Computed values

* α-cristobalite SiO2(101) with 4.9 single silanols per nm², reaction O-H* + GeF4 → O-GeF3* + HF (first ligand exchange), 1.63 nm² cell: HSE06-D3(BJ)//r2SCAN+rVV10 computed gap of the thin slab with its surface states (before the step) 7.75 eV, highest occupied level of the slab (before the step, relative to vacuum) -9.19 eV, lowest unoccupied level of the slab (before the step, relative to vacuum) -1.44 eV, computed gap of the thin slab with its surface states (after the step, with any gaseous product gone) 6.89 eV, highest occupied level of the slab (after the step, with any gaseous product gone, relative to vacuum) -9.25 eV, lowest unoccupied level of the slab (after the step, with any gaseous product gone, relative to vacuum) -2.35 eV
* amorphous Si$_3$N$_4$ surface terminated with 4.3 NH$_2$ and 4.3 NH per nm², etch step (*N)SiF3 + HF(g) → *NH + SiF4(g) (HF breaking the last Si-N back bond; once the site has reacted with 2 HF), reaction site: Si, initial bonds to F: 1.57, 1.58 and 1.59 Å, to N: 1.68 Å, bond broken: 1.68 Å, cell area: 1.16 nm²: HSE06-D3(BJ)//r2SCAN+rVV10 (remark: one patch of a glass that a learned potential made; one site of one small amorphous model; the reference surface relaxed to a lower form; the surface is metastable, as it has a lower form) computed gap of the thin slab with its surface states (before the step) 4.86 eV, highest occupied level of the slab (before the step, relative to vacuum) -5.76 eV, lowest unoccupied level of the slab (before the step, relative to vacuum) -0.90 eV